DFT results

crystal & space group & theory & remark & result \\
\hline
NaDyS2 & R-3m & r²SCAN shifted to the HSE06 gap & 4f levels left out & direct absorption edge (α = 1 μm⁻¹) 4.09 eV; calculated absorption edge offset above E_g 0.89 eV; direct absorption edge (α = 10 μm⁻¹) 4.13 eV; absorption coefficient at 589 nm from direct transitions 0.00 per μm; η_max of an ideal 0.5 μm thick solar cell (direct transitions only) 0.0 % \\
Ca4IrCu & C2/c & r2SCAN & - & optical reflectivity R at 450 nm 43 %; optical reflectivity R at 550 nm 55 %; optical reflectivity R at 633 nm 58 %; optical reflectivity R at 650 nm 59 % \\
Mg4ZrPd5 & P4/mmm & r2SCAN & - & V/N 16.2 Å³/atom \\
Y₃InC₃ & Pmma & r2SCAN & - & C44 52.5 GPa; C55 52.0 GPa; C66 47.8 GPa \\